DFT results

Formula, Symmetry, Functional, Remark, Energy of mixing from BiNbO4 and SbNbO4 in the Cmc21 structure [meV/atom]
BiSbNb2O8, Cm, r2SCAN meta-GGA, doubtful: the cell and its end members may not have kept one structure, 16.45